[r2SCAN-D4//ωB97X-D3(BJ)] the gas-phase dissociative electron attachment e⁻ + CHClBr2 → CHBr2⁻ + Cl (remark: not checked against measurements): 0 K thermochemical limit for the reaction = 1.47 eV